DFT-PBEsol run on PtTa in P4/nmm, tetragonal, Co atom occupying a Pt lattice site (Co(Pt)), 1 in 16 finished: energy of substitution = 1.10 eV
optPBE-vdW run on Mo3VS6Se2 in P-6m2, Sb substituting for S (site 2 of 3), 1 in 18 (remark: doubtful: it includes the strain energy of another functional's geometry) finished: energy of substitution = 2.44 eV
DFT-HSE06 run on alpha-copper(II) orthovanadate, C atom occupying an O lattice site (C(O)) (site 2 of 4), 1 in 16 (remark: doubtful: it includes the strain energy of another functional's geometry) finished: energy of substitution = 5.08 eV
BEEF-vdW run on Bi₄Rh₄Sr₃ in I4̄2m, tetragonal, Cu atom occupying a Rh lattice site (Cu(Rh)), 1 in 12 (remark: doubtful: it includes the strain energy of another functional's geometry) finished: energy of substitution = 0.43 eV
DFT-PBEsol run on GaRhMg₄ in I4/mcm, tetragonal, Zn atom occupying a Ga lattice site (Zn(Ga)), 1 in 4 (remark: doubtful) finished: energy of substitution = 0.32 eV
DFT-r2SCAN run on C40 tungsten silicide, Te atom occupying a W lattice site (Te(W)), 1 in 9 finished: energy of substitution = 7.12 eV
DFT-r2SCAN run on Sr2HfS4 in Pbam, Te substituting for S (next to 2 Hf), 1 in 16 finished: energy of substitution = 1.20 eV
MACE-MPA-0 (machine-learned potential) run on FePt2Sn4 in P-1, Ni substituting for Fe, 1 in 4 finished: energy of substitution = -0.81 eV
r2SCAN+SOC run on AgLa₂P₂O in C2/m, monoclinic, Hg atom occupying an Ag lattice site (Hg(Ag)), 1 in 6 finished: energy of substitution = 0.72 eV
DFT-PBEsol run on CoSn2 in I4/mcm, Ge substituting for Co, 1 in 8 finished: energy of substitution = 1.50 eV
DFT (LDA) run on ordered Mg₀.₇₅Zn₀.₂₅Cu₂ in Cm, monoclinic, Ag atom occupying a Cu lattice site (Ag(Cu)) (site 3 of 4), 1 in 24 (remark: doubtful: it includes the strain energy of another functional's geometry) finished: energy of substitution = 0.39 eV
DFT-HSE06 run on SrCa3Rh in R-3m, Cd substituting for Ca, 1 in 21 finished: energy of substitution = 0.10 eV